Ni2Cr2Se5 [P63/mmc]; r2SCAN+rVV10; maximum local magnetic moment: 2.86 μB; μ_0M_s: 0.00 T; magnitude of the spin polarization at the Fermi level: 0.00 %; energy by which FM order is favored over the best competing order: -103 meV per magnetic atom
CoSn [P63/mmc]; r2SCAN; E_f: 0.09 eV/atom; vs observed: CoSn (P6/mmm): formation enthalpy -7 kcal/mol (298 K)
Cu2TiO3(SeO3) [C2/c]; r2SCAN+rVV10; V/N: 12.3 Å³ per atom
GeWO5 [P-1]; r2SCAN+rVV10; net spin moment: 0.00 Bohr magnetons per atom